Compound; Case; Functional; Remark; Result
amorphous InGaZnO_x (In/Ga/Zn molar ratio 1/3/6); "Zn atom (bonded to 5 O; 3.60 Å from the defect) at an O vacancy holding two H (charge 0; as two H on metals; the missing O was bonded to 1 In, 1 Ga and 2 Zn; nearest metals Ga at 1.8 Å, Zn at 1.8 Å, Zn at 2.5 Å, In at 2.9 Å and Zn at 3.5 Å)"; LAK on r2SCAN geometries; "such values missed their lab check; a learned potential made the glass; includes a lasting rearrangement of the glass"; zinc-67 quadrupolar coupling C_Q 5.6 MHz
amorphous In-Ga-Zn oxide (In:Ga:Zn = 3:2:1); "Zn atom (bonded to 5 O; 2.26 Å from the defect) at interstitial H (charge -1; as a hydroxyl; nearest metals Zn at 2.3 Å, In at 2.5 Å, Ga at 2.6 Å, In at 2.8 Å and In at 3.4 Å)"; HSE06 on r2SCAN geometries; "such values missed their lab check; a learned potential made the glass; it may ionize in a larger cell; metals trap two of the electrons, and in HSE06 such forms are almost never as stable as charge +1"; zinc-67 quadrupolar coupling C_Q -16.1 MHz
a-In-Zn-O (cation ratio In:Zn = 1:3); "Zn atom (bonded to 4 O; 4.00 Å from the defect) at interstitial H (charge -1; as H on metal; nearest metals Zn at 1.7 Å, Zn at 1.7 Å, In at 2.6 Å, Zn at 2.8 Å and Zn at 3.0 Å)"; LAK on r2SCAN geometries; "such values missed their lab check; a learned potential made the glass; usually not the lowest form at this charge; includes a lasting rearrangement of the glass"; zinc-67 quadrupolar coupling C_Q 12.2 MHz
a-InGaZnO4 (low density, 5.53 g/cc); Zn atom (bonded to 4 O at 1.94 to 2.00 Å), defect-free, quenched sample 1; HSE06 on r2SCAN geometries; "such values missed their lab check; a learned potential made the glass"; zinc-67 quadrupolar coupling C_Q 14.9 MHz
amorphous InGaZnO_x (In/Ga/Zn molar ratio 3/1/1); "Zn atom (bonded to 4 O; 2.95 Å from the defect) at interstitial H (charge -1; as H on metal; nearest metals In at 1.9 Å, In at 1.9 Å, Ga at 2.7 Å, Zn at 3.0 Å and Zn at 3.0 Å)"; HSE06 on r2SCAN geometries; "such values missed their lab check; a learned potential made the glass; usually not the lowest form at this charge; includes a lasting rearrangement of the glass"; zinc-67 quadrupolar coupling C_Q 15.2 MHz
amorphous Ga-Zn oxide (Ga:Zn = 1:1); "Zn atom (bonded to 4 O; 3.53 Å from the defect) at an O vacancy (charge 0; the missing O was bonded to 2 Ga and 1 Zn; nearest metals Ga at 1.4 Å, Zn at 1.8 Å, Ga at 2.1 Å, Ga at 3.3 Å and Zn at 3.3 Å)"; LAK on r2SCAN geometries; "such values missed their lab check; a learned potential made the glass"; zinc-67 quadrupolar coupling C_Q -24.2 MHz
amorphous InGaZnO_x (In/Ga/Zn molar ratio 1/3/2); "Zn atom (bonded to 5 O; 3.39 Å from the defect) at an O vacancy (charge 0; the missing O was bonded to 1 In and 3 Ga; nearest metals Ga at 1.4 Å, Ga at 1.5 Å, Ga at 2.4 Å, In at 2.4 Å and Ga at 3.2 Å)"; r2SCAN; "such values missed their lab check; a learned potential made the glass"; "zinc-67 quadrupolar coupling C_Q -17.4 MHz; EFG asymmetry parameter η 0.39"
amorphous Ga-Zn oxide (Ga:Zn = 1:5); Zn atom (bonded to 4 O at 1.93 to 2.08 Å), defect-free, quenched sample 2; HSE06 on r2SCAN geometries; "such values missed their lab check; a learned potential made the glass"; zinc-67 quadrupolar coupling C_Q 18.9 MHz
amorphous InGaZnO_x (In/Ga/Zn molar ratio 3/1/2); "Zn atom (bonded to 4 O; 2.45 Å from the defect) at interstitial H (charge -1; as a hydroxyl; nearest metals Zn at 2.3 Å, Zn at 2.5 Å, In at 2.8 Å, In at 2.8 Å and Zn at 2.9 Å)"; HSE06 on r2SCAN geometries; "such values missed their lab check; a learned potential made the glass; it may ionize in a larger cell; metals trap two of the electrons, and in HSE06 such forms are almost never as stable as charge +1"; zinc-67 quadrupolar coupling C_Q -24.7 MHz
a-In-Zn-O (cation ratio In:Zn = 1:1); "Zn atom (bonded to 4 O; 3.13 Å from the defect) at an O vacancy (charge 0; the missing O was bonded to 4 In; nearest metals In at 1.7 Å, In at 2.2 Å, In at 2.3 Å, In at 2.6 Å and Zn at 3.1 Å)"; HSE06 on r2SCAN geometries; "such values missed their lab check; a learned potential made the glass; includes a lasting rearrangement of the glass"; zinc-67 quadrupolar coupling C_Q 16.1 MHz
amorphous InGaZnO_x (In/Ga/Zn molar ratio 1/1/2); "Zn atom (bonded to 4 O; 3.07 Å from the defect) at an O vacancy holding one H (charge -1; as H on metal; the missing O was bonded to 1 In and 2 Zn; nearest metals Zn at 1.6 Å, Zn at 1.9 Å, In at 2.0 Å, Zn at 3.0 Å and Zn at 3.1 Å)"; r2SCAN; "such values missed their lab check; a learned potential made the glass; it may ionize in a larger cell; metals trap two of the electrons, and in HSE06 such forms are almost never as stable as charge +1"; "zinc-67 quadrupolar coupling C_Q -18.6 MHz; EFG asymmetry parameter η 0.38"
amorphous InGaZnO_x (In/Ga/Zn molar ratio 2/1/2); "Zn atom (bonded to 4 O; 3.52 Å from the defect) at an O vacancy (charge +2; the missing O was bonded to 2 In, 1 Ga and 1 Zn; nearest metals Zn at 1.9 Å, Ga at 2.0 Å, In at 2.4 Å, In at 2.6 Å and Ga at 3.3 Å)"; r2SCAN; "such values missed their lab check; a learned potential made the glass"; "zinc-67 quadrupolar coupling C_Q 33.5 MHz; EFG asymmetry parameter η 0.56"
amorphous InGaZnO_x (In/Ga/Zn molar ratio 5/1/6); "Zn atom (bonded to 4 O; 3.81 Å from the defect) at an O vacancy holding one H (charge +1; as H on metal; the missing O was bonded to 2 In and 2 Zn; nearest metals Zn at 2.0 Å, In at 2.3 Å, Zn at 2.4 Å, In at 2.5 Å and Zn at 2.9 Å)"; r2SCAN; "such values missed their lab check; a learned potential made the glass"; "zinc-67 quadrupolar coupling C_Q 17.2 MHz; EFG asymmetry parameter η 0.76"
amorphous InGaZnO_x (In/Ga/Zn molar ratio 2/3/1); Zn atom (bonded to 6 O at 2.00 to 2.46 Å), defect-free, quenched sample 1; r2SCAN; "such values missed their lab check; a learned potential made the glass"; "zinc-67 quadrupolar coupling C_Q 22.0 MHz; EFG asymmetry parameter η 0.50"
a-In-Zn-O (cation ratio In:Zn = 1:5); "Zn atom (bonded to 4 O; 3.83 Å from the defect) at an O vacancy (charge +2; the missing O was bonded to 4 Zn; nearest metals Zn at 2.1 Å, Zn at 2.5 Å, Zn at 2.6 Å, Zn at 2.7 Å and Zn at 3.7 Å)"; HSE06 on r2SCAN geometries; "such values missed their lab check; a learned potential made the glass; includes a lasting rearrangement of the glass"; zinc-67 quadrupolar coupling C_Q -18.7 MHz
amorphous InGaZnO_x (In/Ga/Zn molar ratio 1/1/4); Zn atom (bonded to 4 O at 1.90 to 2.01 Å), defect-free, quenched sample 4; HSE06 on r2SCAN geometries; "such values missed their lab check; a learned potential made the glass"; zinc-67 quadrupolar coupling C_Q -21.0 MHz
amorphous InGaZnO_x (In/Ga/Zn molar ratio 10/1/1); Zn atom (bonded to 5 O at 1.99 to 2.18 Å), defect-free, quenched sample 4; r2SCAN with semicore states; "such values missed their lab check; a learned potential made the glass; the sign means little, as η is near 1"; zinc-67 quadrupolar coupling C_Q -20.2 MHz
amorphous InGaZnO_x (In/Ga/Zn molar ratio 4/1/1); Zn atom (bonded to 4 O at 1.92 to 2.09 Å), defect-free, quenched sample 3; LAK on r2SCAN geometries; "such values missed their lab check; a learned potential made the glass"; zinc-67 quadrupolar coupling C_Q 23.9 MHz
amorphous InGaZnO_x (In/Ga/Zn molar ratio 2/1/3); "Zn atom (bonded to 5 O; 2.60 Å from the defect) at an O vacancy holding two H (charge 0; as two H on metals; the missing O was bonded to 1 In, 1 Ga and 2 Zn; nearest metals Ga at 1.9 Å, Zn at 2.1 Å, Zn at 2.1 Å, In at 2.4 Å and Zn at 3.3 Å)"; HSE06 on r2SCAN geometries; "such values missed their lab check; a learned potential made the glass"; zinc-67 quadrupolar coupling C_Q 31.7 MHz
amorphous InGaZnO_x (In/Ga/Zn molar ratio 2/2/1); "Zn atom (bonded to 4 O and 1 H; to 4 O without the defect; 1.81 Å from the defect) at interstitial H (charge -1; as H on metal; nearest metals Ga at 1.7 Å, Zn at 1.8 Å, Zn at 2.7 Å, Ga at 3.0 Å and Ga at 3.1 Å)"; HSE06 on r2SCAN geometries; "such values missed their lab check; a learned potential made the glass; usually not the lowest form at this charge"; zinc-67 quadrupolar coupling C_Q 10.8 MHz
amorphous InGaZnO_x (In/Ga/Zn molar ratio 4/2/3); "Zn atom (bonded to 4 O; to 5 O without the defect; 2.22 Å from the defect) at an O vacancy (charge 0; the missing O was bonded to 2 In and 2 Zn; nearest metals In at 1.7 Å, In at 2.2 Å, Zn at 2.2 Å, Zn at 2.6 Å and In at 3.4 Å)"; LAK on r2SCAN geometries; "such values missed their lab check; a learned potential made the glass; the sign means little, as η is near 1"; zinc-67 quadrupolar coupling C_Q -11.3 MHz